r²SCAN+rVV10 gives the etch step *GaCl2 + Cl2(g) → *GaCl2-Cl + Cl (on 1 As), where Cl is shared with Ga (Cl2 splitting its Cl-Cl bond; once the site has reacted with 2 Cl2) on bare GaAs(110) (1.35 nm² cell) a r(Ga–Cl) (newly formed bond, product) of 2.35 Å.